Computed values

Ba1 N1 O2 Ta1 in P4mm, #99 was studied in SevenNet-0+D3(BJ) (machine-learned potential), where its lowest q = 0 optical phonon frequency ν_opt (minus sign if imaginary) equals 116.3 1/cm.
PbGe8Si3 in P3m1 was studied in SOGGA, where its lowest q = 0 optical phonon frequency ν_opt (minus sign if imaginary) equals 20.39 1/cm.
Within GGA-PBEsol, Na2 O4 W1 in I-42m, #121 is found to have a lowest q = 0 optical phonon frequency ν_opt (minus sign if imaginary) of 114.2 1/cm.
Co1 Dy1 Si3 in I4mm, #107 was studied in MACE-MPA-0 (machine-learned potential), where its lowest q = 0 optical phonon frequency ν_opt (minus sign if imaginary) equals 104.2 1/cm.